We ran SevenNet-0 (machine-learned potential) on CsHI2 (I4/mcm) (-1.5% uniaxial strain along [100], other dimensions held) and found that its strain energy is 0.777 meV/atom and its σ_uniaxial (tensile > 0) is -0.356 GPa.
When NbRu₂Li (Fm3̄m, No. 225) is calculated with r2SCAN-L, the average DOS within approximately ±0.2 eV of the Fermi level is 0.846 states/eV per atom and the mean magnitude of the group velocity on the Fermi surface is 3.718 10⁵ m/s.